When monoclinic SnPd2Ca8 (#12) is calculated with r2SCAN meta-GGA, the rigidity modulus is 8.9 GPa, the Young's modulus E is 24.5 GPa, the Poisson ratio is 0.37, the crystallographic density Dx is 3.16 g cm⁻³, the B is 30.7 GPa and the AU is 16.